First-principles data

beta-Co2As2O7, under 5 GPa
functional: TM
largest spin moment on one atom: 2.677 μB